{"compound": "amorphous InGaZnO_x (In/Ga/Zn molar ratio 3/1/2)", "system": "In atom (bonded to 6 O; 3.84 Å from the defect) at an O vacancy (charge 0; the missing O was bonded to 1 In and 2 Zn; nearest metals Zn at 1.7 Å, Zn at 1.8 Å, In at 1.8 Å, In at 3.2 Å and Ga at 3.5 Å)", "method": "r2SCAN", "remark": "such values missed their lab check, which had only other elements; a learned potential made the glass", "nuclear quadrupole interaction constant C_Q(¹¹⁵In) [MHz]": -216, "η (EFG)": 0.57}
{"compound": "amorphous In-Ga-Zn oxide (In:Ga:Zn = 3:1:1)", "system": "In atom (bonded to 5 O at 2.05 to 2.24 Å), defect-free, quenched sample 8", "method": "LAK on r2SCAN geometries", "remark": "such values missed their lab check, which had only other elements; a learned potential made the glass", "nuclear quadrupole interaction constant C_Q(¹¹⁵In) [MHz]": -243}
{"compound": "(101)-oriented alpha-cristobalite SiO2 with a silanol number of 4.9 OH/nm2 (all single silanols)", "system": "reaction O-AlBr2* + H2O → O-AlBr(OH)* + HBr (co-reactant's ligand exchange; following O-H* + AlBr3 → O-AlBr2* + HBr; the grafted Al is bonded to one O and one OH of the surface), calculated in a cell of 1.63 square nanometers", "method": "RPBE//r2SCAN+rVV10", "remark": "not checked against measurements", "ΔE from infinitely separated reactants to infinitely separated products [eV]": 0.46, "E_rxn at the preferred site among those considered (non-interacting reactants to non-interacting products) [eV]": 0.03}
{"compound": "clean Ir(111)", "system": "band of the antisymmetric N-H stretch of NH2 bonded to two Ir (2 modes per cell) at the reacting site after the step N2H4 → NH2* + NH2* (N2H4 dissociates at its N-N bond), cell covering 1.0 square nanometres", "method": "rev-vdW-DF2", "remark": "such values missed their lab check in r2SCAN+rVV10; the product may have lower forms", "mean harmonic wavenumber weighted by IR intensity [cm-1]": 3403}
{"compound": "monoclinic hafnium oxide", "system": "H-In pair (H_i–In_Hf), spin state with total moment 0 μB for defect charge 0 and 1 μB for defect charge -1", "method": "DD-r2SCAN", "remark": "one charge is never the lowest (negative U); from an extrapolated curve; such barriers missed their lab check, and real ones can be far lower", "height of the crossing point above the initial-state minimum in the configuration coordinate diagram, electron capture at q = 0 [eV]": 0.08, "Marcus barrier for electron capture in charge state 0 [eV]": 0.09}
{"compound": "β-Si3N4(0001) with surface group densities of 6.0 nm⁻² for NH2 and 6.0 nm⁻² for NH", "system": "etch step (*N)2SiF2 + PF3(g) → (*N)SiF3 + *N(PF2) (PF3 breaking the Si-N back bond; once the site has reacted with 1 HF; the site also has a dative bond to *NH2), computational cell spanning 1.50 nm² in the surface plane", "method": "HSE06-D3(BJ)//r2SCAN+rVV10 with a ωB97M-V cluster correction", "remark": "r2SCAN+rVV10 missed its lab check on barriers; other bonds change too", "reaction barrier measured from the adsorbed initial state [eV]": 2.35, "ΔE‡ measured from the separated reactants [eV]": 1.92, "reverse activation barrier measured from an intermediate state [eV]": 1.53}
{"compound": "HfO2/SiO2 on Si(001)", "system": "O atom (bonded to 2 Si at 1.66 to 1.67 Å with an angle of 166°; 5.5 Å from the defect's centre; 2.8 Å into the amorphous SiO2 from the Si/SiO2 interface at the channel's lower face) at an O vacancy (charge 0; 2.6 Å into the amorphous SiO2 from the SiO2/HfO2 interface nearest the channel's lower face) in a stack", "method": "HSE06 ΔSCF", "remark": "atoms' shifts narrowly missed their lab check; one small model of the interface", "shift in the oxygen 1s binding energy from its average in the interior of the amorphous SiO2 on the channel's upper face in the structure without the defect [eV]": 0.47}
{"compound": "fluorinated wurtzite ZnO(10-10) slab, 11.9 F per nm²", "system": "Si atom (in Cl3Si; bonded to 3 Cl, and to O of the surface) of reacted SiCl4 (split into Cl3Si (on O) and Cl (on Zn)), θ = 0.75 nm⁻²", "method": "PBEsol ΔSCF on r2SCAN+rVV10 geometries", "remark": "not checked against measurements; the surface is metastable, as it has a lower form; other products may be lower", "ΔEB(Si 2p3/2) relative to Si bound to 4 Cl in SiCl4(g) [eV]": -0.42}
{"compound": "zinc-blende ZnS", "space_group": "No. 216", "system": "Zn monovacancy, spin state with total moment 0 μB for defect charge 0 and 1 μB for defect charge -1", "method": "HISS", "remark": "one charge is never the lowest (negative U); this method missed its lab check", "trap level Et − Ev (0/-) [eV]": 1.25, "trap depth Ec − Et (0/-) [eV]": 2.67}
{"compound": "gas-phase protolysis Mo((CH3)3CN)2(N(CH3)2)2 + CH3OH → Mo((CH3)3CN)2(N(CH3)2)(CH3O) + HN(CH3)2", "method": "transition-state theory with Eckart tunneling on r2SCAN-D4//ωB97X-D3(BJ)", "remark": "the same calculation in ωB97M-V missed its lab check on rates", "base-10 logarithm of the limiting high-pressure rate constant k∞ in cm³ molecule⁻¹ s⁻¹ at 100 °C": -16.1, "base-10 logarithm of the limiting high-pressure rate constant k∞ in cm³ molecule⁻¹ s⁻¹ at 200 °C": -16.0, "base-10 logarithm of the limiting high-pressure rate constant k∞ in cm³ molecule⁻¹ s⁻¹ at 300 °C": -16.0, "base-10 logarithm of the limiting high-pressure rate constant k∞ in cm³ molecule⁻¹ s⁻¹ at 400 °C": -15.9}
{"compound": "reaction RuCp2* → Ru(Cp)* + (Cp)* on Al-terminated RuAl(100) precovered with 16.1 H per nm²", "system": "1.61 nm² of surface per periodic cell", "method": "rev-vdW-DF2", "remark": "this method missed its lab check on clean surfaces' barriers; the saddle is mainly another motion than the bond's breaking", "reaction barrier measured from the adsorbed reactant [eV]": 1.42}
{"compound": "monolayer Ga2Te3 in the α-In2Se3 structure", "system": "in a form with both metals fourfold, on its own relaxed lattice", "method": "PBEsol", "remark": "not checked against measurements; the gap closes away from the polar form, so it's sensitive to the k-mesh; the polar form is unstable", "E − E_polar [meV per 5-atom cell]": -50.32}